* N_O substitutional defect near the Al₂SiO₅/GaN(0001) interface, 0.8 Å into amorphous Al₂SiO₅ from interface 1, Ga face (0001) of GaN against Al₂SiO₅, site bonded to 2 Al + 1 Ga: r²SCAN (remark: one site in one model; not converged with the cell's size; the same calculation in HSE06 missed its lab check) (+2/0) charge transition level above the VBM of GaN 0.63 eV
* La₂Si₂O₇ with an amorphous structure, reaction Si-O + HF → Si-F + H-O of one molecule with one Si-O bond, for one 1.61 Å bond taken as typical, with O (coordinated to 1 Si and 3 La, at 94°, 96° and 145° to the bond) displaced from the attacked Si (4-fold coordinated by O): r2SCAN+rVV10 (remark: a learned potential made the glass; other bonds change too; the attacked bond doesn't fully break) ΔE_ZPE for the reaction (starting from the free gas and the empty glass) 0.12 eV
* gas-phase silylation MoCp2Cl2 + SiH4 → Mo(SiH3)Cp2Cl + HCl: ωB97X-D3(BJ) ΔS of reaction at 1 bar and 298 K -19.8 J/(mol K), zero-point vibrational energy contribution to the heat of reaction 1.1 kJ mol⁻¹
* gaseous Co(CO)2, name: dicarbonylcobalt: binary-encounter-Bethe (BEB) theory on G0W0 levels//ωB97X-D3(BJ) (remark: not checked against measurements) total ionization cross section at an incident electron energy of 50 eV 9.42 Å², total ionization cross section at an incident electron energy of 70 eV 10.5 Å², total ionization cross section at an incident electron energy of 100 eV 10.9 Å², total ionization cross section at an incident electron energy of 200 eV 9.72 Å², total ionization cross section at an incident electron energy of 500 eV 6.44 Å², total ionization cross section at an incident electron energy of 1000 eV 4.13 Å²
* Ni(PF₃)₄* ⟶ Ni(PF₃)₃* + PF₃* on Ni/Si-terminated NiSi(111) with a prior PF₃ areal density of 1.9 per nm², 1.54 nm² surface supercell: harmonic transition-state theory on RPBE//rev-vdW-DF2 (remark: may be too fast, as any rise to the separated fragments isn't counted) log10 of the unblocked reaction probability per gas-surface encounter at 300 °C (no blocking by the layer) -26.8
* adsorbed CH₃OH on Ru(0001) with preadsorbed O at 5.9 atoms/nm², 1.02 nm² surface supercell: r2SCAN+rVV10//rev-vdW-DF2 (remark: the same calculation in rev-vdW-DF2 missed its lab check on clean surfaces) adsorption energy ΔE_ads (exothermic negative) -1.21 eV, change in adsorbate binding energy from the clean surface (positive = weakened, negative = strengthened) -0.29 eV
* amorphous indium-gallium oxide (3:1 In:Ga), In atom (neighbours O at 2.11, 2.14, 2.16 and 2.21 Å; nearest metal In at 2.90 Å; 2.14 Å from the defect) with the most spin in its sphere at an O vacancy with one H 3.4 Å away (charge 0; as H on metal; the missing O was bonded to 2 In and 1 Ga; the metals nearest to the vacant site are In at 2.0 Å, In at 2.1 Å, In at 3.4 Å, In at 3.5 Å and In at 3.7 Å): LAK on r2SCAN geometries (remark: not checked against measurements; a learned potential made the glass; the isotropic part lacks core polarization; this form is never the stable one in HSE06) A_iso(¹¹⁵In) 2520 MHz, smallest-magnitude principal value of the ¹¹⁵In hyperfine tensor 2446 MHz, ¹¹⁵In hyperfine interaction along the principal axis of second-strongest coupling 2449 MHz, ¹¹⁵In HFCC (largest-magnitude principal component) 2667 MHz
* diamond-cubic Ge, defect pair of substitutional C and substitutional N, at the measured lattice, charge -2, spin 1/2, about C1 symmetry, nucleus: C with 1 N at 1.24 Å and 2 Ge at 2.05 to 2.10 Å, part of the defect, 4.3 Å from the atom with the most spin: r2SCAN on HSE06 geometries (remark: probably depends on the cell's size) net unpaired spin inside the atomic Voronoi polyhedron 0.003 electrons
* H₂O₂ on the (111) surface of platinum: r2SCAN+rVV10//rev-vdW-DF2 (remark: the same calculation in rev-vdW-DF2 missed its lab check; some starts fell apart, so it may be short-lived) adsorption energy ΔE_ads (exothermic negative) -0.66 eV, formation energy ΔEf with respect to gaseous H₂O and H₂ 2.97 eV
* a bilayer of ZrSSe (S-Zr-Se from the bottom) on SnSe2 midway between AbC AcB and AbC BaC stacking, sites lettered from the bottom, anions in capitals, strained to a common lattice: optB86b-vdW (remark: not checked against measurements) electrostatic potential offset between vacuum plateaus (top minus bottom) -107.9 mV
* zinc-blende GaAs, defect pair of an As-on-Ga antisite and a Be substitutional on Ga, charge 0, spin 1/2, about Cs symmetry, nucleus: As with 4 As at 2.52 to 2.58 Å, part of the defect, 2.58 Å from the atom with the most spin: HSE06 (remark: the isotropic part lacks core polarization; in a test radical the isotropic part was over 25% off the all-electron value) arsenic-75 hyperfine tensor eigenvalue with the smallest absolute value 2813 MHz, intermediate-magnitude principal value of the ⁷⁵As hyperfine tensor 2821 MHz, ⁷⁵As A-tensor principal value A3 (ordered by increasing magnitude) 2828 MHz
* clean Si(001)-2×1, strained by +1.5% in its plane, neutral C atom on Si's site, 2.44 nm² surface cell: r2SCAN+rVV10 change in the cell's outward dipole (with C in the second atomic layer, from the slab with C in the ninth atomic layer) 0.02 e Å
* orthorhombic HfO₂ (Pca2₁, no. 29), defect pair of a Zr substitutional on Hf and an O vacancy defect, charge -1, spin 1/2, on the O site with 4 Hf at a mean 2.18 Å, about C1 symmetry, nucleus: Zr with 6 O at 2.10 to 2.42 Å, part of the defect and with the most spin: HSE06 (remark: not checked against measurements; the electron may be partly the host's own; the sign means little, as η is near 1) quadrupole interaction constant eQV_zz/h for zirconium-91 17.7 MHz, ηQ 0.94
* AlN (wurtzite), Ca content 8.33% and Hf content 8.33% of cation sites, ε = +2% (biaxial), (0001) film, Al₄₀Ca₄Hf₄N₄₈ SQS supercell, collective wurtzite-to-wurtzite inversion via the layered-hexagonal geometry: r²SCAN (remark: the same calculation in r2SCAN+rVV10 missed its lab check; real films switch at far lower fields) homogeneous-switching coercive field from the path's steepest slope, forward 24.0 MV/cm, intrinsic Ec from the steepest slope of the path (backward) 23.0 MV/cm
* HfSiO4 (I41/amd), B on Si's site next to Y on Hf's site, charge -1, spin 1/2, about Cs symmetry, nucleus: Y with 8 O at 2.22 to 2.44 Å, part of the defect, 2.44 Å from the atom with the most spin: HSE06 net unpaired spin inside the atomic Voronoi polyhedron 0.011 electrons, atomic s spin population ρs (PAW sphere) 0.002 electrons, atomic p spin population ρp (PAW sphere) 0.012 electrons, d-projected spin magnetization within the atom's PAW sphere 0.007 electrons, atomic f spin population ρf (PAW sphere) 0.002 electrons
* a Si dangling bond (backed by three N) with As in place of the Si near the interface of Si3N4 on the polar faces of Al0.25Ga0.75N, 1.0 Å into the amorphous Si3N4 from interface 2, the N face, (000-1), of Al0.25Ga0.75N against Si3N4: HISS (remark: one site in one model; includes a wider rearrangement of the stack; the same calculation in HSE06 missed its lab check) (-1/-2) charge transition level above the VBM of Al₀.₂₅Ga₀.₇₅N 4.06 eV
* V_O–2H complex near the HfSiO₄/Si(001) interface, 0.4 Å into amorphous HfSiO₄ from interface 1, the upper Si(001) face against HfSiO₄: HSE06 (remark: one site in one model; the passivant doesn't stay bonded at the defect; not checked against measurements) energy of the passivation reaction with respect to free H₂ molecules, for a Fermi level at the center of the Si bandgap (negative values exothermic) 0.11 eV
* SiGe (F-43m) with O on 3.12% of the Si sites (7.3×10²⁰ cm⁻³), ordered alloy, periodic array of neutral dopants, at the undoped r2SCAN lattice, site symmetry 3m, no spin-orbit coupling: HSE06 on r2SCAN geometries (remark: not checked against measurements; another form is close in energy, and other methods may prefer it; other states lie between the host-like edges) calculated doping-induced band gap change between the host-like band edges 0.211 eV, calculated HOMO–LUMO gap of the doped supercell over the sampled k-points 0.487 eV
* Li-Ta co-doped h-BN-like AlN (8.33% Li, 8.33% Ta of cation sites), constrained to be planar, no applied stress, one SQS realization with cell contents Al₄₀Li₄Ta₄N₄₈: r2SCAN+rVV10 (remark: not checked against measurements) total energy difference with respect to the wurtzite phase 72.0 meV per formula unit
* Rh(hfac)(CO)2 adsorbed on Rh(211) precovered with 1.1 hfac per nm², 1.78 nm² cell, hfac: hexafluoroacetylacetonate: optB88-vdW//rev-vdW-DF2 (remark: the same calculation in rev-vdW-DF2 missed its lab check on clean surfaces; it binds differently on the clean surface) change in adsorbate binding energy from the clean surface (positive = weakened, negative = strengthened) 0.56 eV
* amorphous indium-zinc oxide (2:1 In:Zn), In atom (bonded to 5 O; 3.96 Å from the defect) at interstitial H (charge -1; as H on metal; nearest metals Zn at 1.6 Å, Zn at 2.4 Å, In at 2.7 Å, In at 3.3 Å and In at 3.4 Å): HSE06 on r2SCAN geometries (remark: such values missed their lab check, which had only other elements; a learned potential made the glass; usually not the lowest form at this charge) ¹¹⁵In C_Q -244 MHz
* initially bare α-quartz SiO2(0001), closed by siloxane bridges, after replacing 4.9 O per nm² by S, surface unit cell of 1.44 nm²: r2SCAN+rVV10 Q_Bader (mean) of added S bound to 2 Si -1.40 e, mean S-Si bond length for added S bonded to 2 Si 2.137 angstrom
* amorphous In-Ga-Zn oxide (In:Ga:Zn = 5:1:3), Zn atom (bonded to 4 O; to 5 O without the defect; 3.64 Å from the defect) at an O vacancy (charge +2; the missing O was bonded to 1 In, 1 Ga and 1 Zn; nearest metals Ga at 1.8 Å, Zn at 2.1 Å, In at 2.4 Å, Zn at 3.3 Å and In at 3.4 Å): r²SCAN (remark: such values missed their lab check; a learned potential made the glass) ⁶⁷Zn quadrupole coupling constant (C_Q) 25.4 MHz, asymmetry parameter η of the electric field gradient tensor 0.08
* clean β2(2×4)-reconstructed InAs(001), reaction H2S(g) → SH* + H* (dissociative adsorption; SH goes to the In atom and H to the As atom) at a threefold atom at the trench's edge and the dimer atom that it bears (bare In and bare As), surface cell area 2.96 nm²: r2SCAN+rVV10 change in activation energy on including ZPE, with the adsorbed state as the initial state -0.10 eV, ZPE correction to the apparent activation barrier, measured from the separated reactants -0.04 eV, ZPE(adsorbed state before reaction) − ZPE(separated reactants) 0.06 eV, ZPE contribution to the overall reaction energy, from the separated reactants to the product 0.04 eV